DFT results

*CH₃CH₂OH → *CH₃CH₂O + *H on Mo(110) predosed with fluorine to 10.7 atoms nm⁻², in-plane cell area 1.12 nm² by optB88-vdW//rev-vdW-DF2 (remark: the same calculation in rev-vdW-DF2 missed its lab check on clean surfaces' barriers; the layer has a lower arrangement that the search missed; the barrier may be too high, as the path starts above the reactants' lowest state; any barrier to entering the layer is left out) => apparent activation barrier, referenced to the gas-phase reactant -0.48 eV
NH₃* → NH₂* + H* on Ru(10-15) already carrying 5.9 × 10¹⁴ C₂H₅/cm², in-plane cell area 1.35 nm² by optB88-vdW//rev-vdW-DF2 (remark: the same calculation in rev-vdW-DF2 missed its lab check on clean surfaces' barriers; the layer has a lower arrangement that the search missed; the layer rearranges into a higher form than its reference, and a lower one may exist; the search may have missed a lower arrangement of the layer; any barrier to entering the layer is left out) => apparent activation barrier, referenced to the gas-phase reactant 0.20 eV
the reaction HCOOH* → COOH* + H* on Rh(111) precovered with 6.0 Cl per nm², 1.01 nm² cell by RPBE//rev-vdW-DF2 (remark: any barrier to entering the layer is left out) => apparent activation barrier, referenced to the gas-phase reactant 0.81 eV